According to HSE06 on r2SCAN geometries, a Ga atom (bonded to 4 O; 3.89 Å from the defect) at interstitial H (charge -1; as H on metal; nearest metals Zn at 1.6 Å, Zn at 1.7 Å, Zn at 2.9 Å, Ga at 3.0 Å and Zn at 3.2 Å) in a-Ga-Zn-O (cation ratio Ga:Zn = 1:2) (remark: such values missed their lab check; a learned potential made the glass; usually not the lowest form at this charge) has a C_Q(⁷¹Ga) of -10.4 MHz. At the DFT (r2SCAN) level, H interstitial in amorphous InGaZnO4 (168-atom sample no. 2, Fermi level at the conduction band minimum, against ½H2) (remark: a learned potential made the glass; not checked against measurements; the trap may ionise in a larger cell) shows a most-stable-site formation energy (charge -1, OH plus two adjacent trapped electrons) of 0.64 eV.